r2SCAN run on chalcopyrite magnesium germanium diphosphide finished: aa component of the lattice thermal conductivity tensor at 300 K (BTE with r2SCAN force constants) = 22.56 W/m-K, b-axis lattice thermal conductivity at 300 K from the Boltzmann transport equation with r2SCAN = 22.56 W/m-K, κ_L along c at 300 K (r2SCAN-BTE) = 25.80 W/m-K, thermal-conductivity-weighted median phonon mean free path at 300 K from r2SCAN BTE calculations = 194.6 nm, isotopically pure average lattice thermal conductivity at 300 K (r2SCAN, BTE) = 24.97 W/m-K, four-phonon (4ph) share of scattering among the phonons responsible for heat transport at 300 K from the Peierls–Boltzmann equation in r2SCAN = 6.4 %
PBE0 run on Sr2Na3SbO6 (Fddd) finished: calculated E_g^dir = 4.92 eV, theoretical density = 4.44 g/cm^3, energy above the lowest-energy combination of other phases = 5 meV/atom
Meep, on r2SCAN run on RuB2 (Pmmn) finished: dense-line contrast of the mask = 95.9 %, mask ΔBF between two pitches = 5.3 nm
HSE06 run on lutetium orthotantalate (P2/c) finished: calculated E_g^dir = 6.16 eV, theoretical density = 9.39 g/cm^3, energy above the lowest-energy combination of other phases = -60 meV/atom; vs experiment: LuTaO4 (phase not stated): density = 9.75 g/cm³
HSE06 run on InCuGeSe4 (I-4) finished: calculated E_g^dir = 1.74 eV
r2SCAN run on NaBC (P6_3/mmc) finished: e-ph coupling parameter for 0.05 doped holes per atom using the r²SCAN functional = 1.234, logarithmic average phonon frequency ω_log at 0.05 holes per atom in r2SCAN = 56.1 meV, superconducting T_c from an anisotropic r2SCAN calculation at a hole concentration of 0.05 per atom = 105.2 K, r2SCAN T_c for p-type doping of 0.05 holes per atom = 64.8 K
r2SCAN+U run on CaNi2F6 (P-31m), (11-20) surface finished: γ_surf = 0.80 J/m^2
r2SCAN run on Al4Ga4Mn4Zr (I4/mmm), (101)-oriented surface finished: γ_surf = 1.47 J/m^2
r2SCAN run on HfNiF6 (R-3) finished: ΔH_f = -3.38 eV/atom
r2SCAN run on In4NiCa (Cmcm), (112)-oriented surface, no spin finished: γ_surf = 0.77 J/m^2
fully quasi-harmonic phonons in HSE06 (with r2SCAN's k-mesh correction) run on tetragonal praseodymium vanadate (I4_1/amd) finished: average linear thermal expansion coefficient at 300 K (HSE06, full QHA) = 4.6 ppm/°C
r2SCAN run on BaMg2As2O8 (R-3) finished: theoretical density = 4.55 g/cm^3, energy above the lowest-energy combination of other phases = -21 meV/atom, E_coh per atom = 4.96 eV/atom
HSE06 run on VAl2O5 (Cmcm) finished: electronic part of the relative permittivity (ε_el) = 3.89, min. optical phonon freq. (Γ point) = 128 cm-1, highest Γ-point phonon frequency including LO–TO splitting = 960 cm-1, maximum principal value of the vanadium Born effective charge tensor = 5.87 e, refractive index for light polarised along the slowest principal axis = 2.02
HSE06 run on Dy12Ge5S28 (P1) finished: theoretical density = 5.56 g/cm^3, energy above the lowest-energy combination of other phases = 27 meV/atom; vs experiment: Dy6Ge2.5S14 (alloy, Al3.33Ce6S14 type, P63): density = 5.54 g/cm³ (directly measured density)
r2SCAN+rVV10 run on iron diindium tetrasulfide (P-3m1), (0001)-oriented surface finished: ionization potential = 4.83 eV
r2SCAN run on Th2AsN2 (P-3m1) finished: r2SCAN plasma frequency = 2.56 eV, electrical resistivity of a square nanowire 8 nm wide at 300 K (r2SCAN) = 203.0 μΩ·cm, ρ_ph(77 K) from Ziman's resistivity formula = 51.95 μΩ·cm, Drude relaxation time at 300 K (r2SCAN) = 3.3 fs, r2SCAN phonon-limited TCR at 300 K = 0.342 % per K, r2SCAN electrical resistivity anisotropy ratio (max/min) = 2.53
r2SCAN+rVV10 run on Er3Au3Sb4 (I-43d) finished: bulk modulus B_0 = 94 GPa
r2SCAN run on Rh3Y (P6_3/mmc), (10-12)-oriented surface finished: work function φ = 3.80 eV
r2SCAN run on barium metatantalate (Pbam) finished: largest eigenvalue of κ_lat (r2SCAN, phonon BTE, T = 300 K) = 9.11 W/m-K
Boltzmann equation in r2SCAN+rVV10 run on CdLiRbTe2 (I-4m2) finished: off-diagonal share of the lattice thermal conductivity at 300 K from r2SCAN Boltzmann transport = 5.00 %, lattice thermal conductivity anisotropy ratio κ_max/κ_min at 300 K (BTE, r2SCAN) = 1.81, minimum principal component of κ_ph(300 K) from the BTE at the r²SCAN level = 0.72 W/m-K, mean ratio of phonon line width to phonon frequency at 300 K (DFT-BTE, r2SCAN) = 3.20 %, isotropically averaged lattice contribution to the thermal conductivity at 300 K (vdW-corrected r2SCAN) = 1.1 W/m-K
r2SCAN+U run on Cu2WO5 (C2/m) finished: modulus of rigidity (G) = 23 GPa, elastic modulus = 61 GPa
at 0 K, r2SCAN run on silver metasilicate (P2_12_12_1) finished: maximum clamped Pockels coefficient r^S = 0.32 pm/V, constant-strain n³r normalised by the permittivity along the field for the most favourable direction = 0.32 pm/V, max. n³r^S = 2.8 pm/V
HSE06 with spin-orbit coupling where it matters, at 300 K run on Al2GeSe (I-42d) finished: electron density-of-states effective mass (HSE06) = 0.60 mₑ
r2SCAN run on SnMg2GeN4 (Pmn2_1) finished: ΔH_f = -0.60 eV/atom
r2SCAN+rVV10 run on Ag3SbTe4 (C2/m) finished: net spin moment = 0.00 Bohr magnetons per atom
r2SCAN run on potassium tetrathiophosphate (Pnma) finished: bulk modulus B_0 = 19 GPa
r2SCAN+rVV10 run on HfLiSe2 (P-3m1) finished: net spin moment = 0.00 Bohr magnetons per atom
Boltzmann equation in the hybrid HSE06 run on VScO3 (Pnma) finished: off-diagonal share of the lattice thermal conductivity at 300 K in an HSE06 BTE calculation = 17.24 %, average fractional linewidth Γ/ω at T = 300 K from the HSE06 phonon BTE = 2.99 %
r2SCAN run on schiavinatoite (NbBO4), (112)-oriented surface finished: γ_surf = 0.97 J/m^2
Boltzmann equation in the hybrid HSE06 run on K2MnSe2 (Ibam), temperature: 300 (remark: without scattering by spins) finished: HSE06-BTE ⟨κ_l⟩ at 300 K = 0.987 W/m-K, lattice thermal conductivity along the least conductive direction at 300 K (BTE, HSE06) = 0.68 W/m-K, highest-to-lowest directional ratio of lattice thermal conductivity κ_l at 300 K obtained by solving the BTE with HSE06 = 1.99
HSE06 run on SnAu2ZnSe4 (I-4) finished: net spin moment = 0.00 Bohr magnetons per atom
r2SCAN+rVV10 run on Tb2OCl3 (C2/m), (20-1)-oriented surface finished: γ_surf = 0.18 J/m^2